## amorphous HfO₂ on an amorphous Al₂O₃ substrate, O atom (bonded to 1 Al at 1.75 Å and 2 Hf at 2.08 to 2.13 Å; 2.1 Å from the defect's centre; 0.6 Å into the amorphous Al2O3 from the interface) at an O vacancy (charge +2; 1.9 Å into the amorphous Al2O3 from the interface) in a stack
HSE06 ΔSCF results
remark: atoms' shifts narrowly missed their lab check; one small model of the interface; includes a wider rearrangement of the stack; the band offset between the layers probably has the wrong sign
O 1s XPS peak shift toward higher binding energy from the average position inside the amorphous HfO₂ before the defect is introduced: 0.77 eV

## amorphous form of InGaZnO₄, O atom (neighbours In at 2.09 Å (which has 5 O), In at 2.11 Å (6 O), In at 2.12 Å (6 O); 2.71 Å from the defect) at interstitial H (charge -1; as H on metal; nearest metals Zn at 1.7 Å, In at 1.9 Å, Zn at 2.4 Å, In at 3.1 Å and Ga at 3.5 Å)
LAK ΔSCF on r2SCAN geometries results
remark: not checked against measurements; a learned potential made the glass; usually not the lowest form at this charge; without the cell's charged background, about 0.2 eV higher per unit of positive charge
O 1s binding energy relative to the average for oxygen in the defect-free film: -0.90 eV